DFT results

We ran TASK on Heusler Pd2ScAl (Fm-3m) (remark: not checked against measurements; the lattice has imaginary phonons at 295 K in one or more functionals) and found that its ballistic conductance per area (across the (001) plane) is 0.682 ×10¹⁵ S/m², its ballistic conductance per area (across the (110) plane) is 0.785 ×10¹⁵ S/m², its ballistic conductance per area (across the (111) plane) is 0.853 ×10¹⁵ S/m² and its ballistic conductance per area (mean over all planes) is 0.780 ×10¹⁵ S/m².
We ran r2SCAN+rVV10 on a single Mo adatom on one pseudomorphic layer of Au grown on Ru(0001) (remark: the added element's arrangement is assumed) and found that its distance to the nearest Au atom (at the easiest hop's saddle) is 2.75 Å, its height above the clean surface's outermost atom (at the easiest hop's saddle) is 2.29 Å, its Bader charge (at the easiest hop's saddle) is 0.61 e and its magnitude of its Hirshfeld spin moment (at the easiest hop's saddle) is 4.46 μB.
When a Zn atom (bonded to 4 O; 3.36 Å from the defect) at interstitial H (charge -1; as H on metal; nearest metals In at 1.9 Å, In at 2.1 Å, Ga at 3.1 Å, Ga at 3.1 Å and Zn at 3.4 Å) in a-InGaZnO₄ at a low density of 5.24 g/cm³ is calculated with DFT-r2SCAN (remark: not checked against measurements; a learned potential made the glass; usually not the lowest form at this charge; without the cell's charged background, about 0.2 eV higher per unit of positive charge; with the core hole its sign may differ), the initial-state Zn 1s binding-energy shift (relative to its element's mean in the defect-free film) is -0.09 eV and the initial-state Zn 1s binding-energy shift (relative to the same atom without the defect) is 0.01 eV.
When N on O's site in amorphous In-Ga-Zn oxide (In:Ga:Zn = 3:1:1) (charge 0, with N bonded to Zn at 1.92 Å, Zn at 1.99 Å, In at 2.09 Å) is calculated with DFT-r2SCAN (remark: a learned potential made the glass), the Bader charge of that N is -1.08 e.
When the band of the skeletal bend at Al bonded to six O (mixed with the Hf-O stretch of O bonded to two Al and Hf; Al-O stretch of O bonded to two Al and Hf; one mode per cell) at the reacting site after the step O-H* + HfCl4 → O-HfCl3* + HCl on hydroxylated alpha-Al₂O₃ (0001) carrying 15.3 × 10¹⁴ bridging OH/cm² (computational cell 1.4 nm² in area) is calculated with r2SCAN+rVV10 (remark: such values missed their lab check in r2SCAN+rVV10; the product may have lower forms), the harmonic wavenumber is 763 cm-1 and the harmonic wavenumber with D in place of H is 759 cm-1.
When a neutral Mg atom interacting with a neutral Zn atom in vacuum (lowest electronic state found, relative to the separated-atom limit) is calculated with scalar-relativistic MP2 (remark: not checked against measurements), the interaction energy (0.2 Å apart) is 6886.7 eV, the interaction energy (0.25 Å apart) is 4390.8 eV, the interaction energy (0.3 Å apart) is 2871.5 eV, the interaction energy (0.35 Å apart) is 1943.0 eV, the interaction energy (0.4 Å apart) is 1358.3 eV and the interaction energy (0.45 Å apart) is 975.3 eV.
We ran rev-vdW-DF2 with HSE06 band edges on interstitial sodium (Naᵢ) in ζ-niobia (atoms exchanged with reservoirs of the pure elements) (remark: a lower state may be missing; not checked against measurements) and found that its formation energy with Fermi level in mid gap is -2.08 eV and its most stable charge with Fermi level in mid gap is 1 e.
We ran HSE06 ΔSCF on r2SCAN geometries on an In atom (neighbours O at 2.13, 2.14, 2.17, 2.22 and 2.24 Å; nearest metal Zn at 3.18 Å; 2.02 Å from the defect) at an O vacancy (charge +2; the missing O was bonded to 2 In and 1 Ga; nearest metals Ga at 2.0 Å, In at 2.0 Å, In at 2.9 Å, In at 3.4 Å and Ga at 3.5 Å) in a-InGaZnO (In:Ga:Zn = 1:2:1) (remark: not checked against measurements; a learned potential made the glass; includes a lasting rearrangement of the glass; without the cell's charged background, about 0.2 eV higher per unit of positive charge) and found that its core-level In 3d binding-energy shift (relative to its element's mean in the defect-free film) is 0.84 eV.
When the reaction CH3C(CH2)CH3* + O* → CH3C(CH2)CH2* + OH* on Mo(321) is calculated with RPBE//rev-vdW-DF2, the activation barrier from the separately adsorbed reactants is 1.42 eV.
We ran DFT-PBEsol on wurtzite GaN doped with 25% Sc on the cation sites ((0001) thin film, in-plane biaxial strain -3%, one Ga₃₆Sc₁₂N₄₈ quasirandom supercell, homogeneous ferroelectric switching along the path through the planar h-BN-like configuration) (remark: the same calculation in r2SCAN+rVV10 missed its lab check; real films switch at far lower fields) and found that its intrinsic coercive field from the path's steepest slope (forward) is 43.3 MV/cm and its intrinsic coercive field from the path's steepest slope (backward) is 45.0 MV/cm.
When the (112) symmetric tilt grain boundary about the [11̄0] axis in θ-CuAl₂, with Ti replacing Cu (1.21 solutes per nm² of boundary) is calculated with DFT-PBEsol (remark: not checked against measurements; may include another fault beside the boundary; a lower structure may exist), the segregation energy from the same sort of site in bulk CuAl2 (negative if bound) (most stable site) is -1.25 eV.
When the intrinsic stacking fault (ISF) on (111) in gallium antimonide (F4̄3m, no. 216) (ε_⊥ = +3% (tension positive), energies as enthalpies at the resulting constant normal stress, period 51 Å) is calculated with TASK on r2SCAN geometries (remark: not checked against measurements), the calculated band gap without the fault is 0.537 eV.
When one impact of a neutral 8 eV He atom on bare W(100) (incident along the normal, on a line that passes 1.41 Å from W at the top and 1.74 Å from W at the top, slab at 0 K, at the moment of the greatest force on the projectile) is calculated with r2SCAN molecular dynamics (remark: the total energy wasn't well conserved; one trajectory, not a mean), the kinetic energy of the projectile is 1.17 eV.
We ran DFT-r2SCAN on interstitial magnesium (Mgᵢ) in tetragonal lead titanium oxide and found that its Bader charge of the Mg atom (defect charge +2) is 1.72 e.
We ran a mean-field microkinetic model on rev-vdW-DF2 (worse than guessing on published processes) on thermal ALD of RhSi on Si-terminated MnP-type RhSi(011) (axes b < a < c) from Rh(CH2CHCH2)(CO)2, then Si3H8 (doses: 10 Pa for 2 s then 100 Pa for 10 s, with 5 s purges) (remark: this model missed its lab check; growth from the precursor alone may be false; the model has no sink for the precursor's carbon, so any that stays limits growth; self-limited growth) and found that its net Rh growth per cycle (300 °C) is 11 atoms/nm² and its net Si growth per cycle (300 °C) is 15 atoms/nm².
When an Ag adatom on Ag(100) is calculated with transition-state theory on PBEsol with r2SCAN+rVV10's prefactor (remark: the same calculation in r2SCAN+rVV10 missed its lab check on barriers; the prefactor is assumed, and may be tenfold off), the rate per path of exchange with a surface atom (25 °C) is 0.47 s⁻¹, the rate per path of exchange with a surface atom (100 °C) is 170 s⁻¹, the rate per path of exchange with a surface atom (250 °C) is 140000 s⁻¹ and the rate per path of exchange with a surface atom (400 °C) is 5.8e+06 s⁻¹.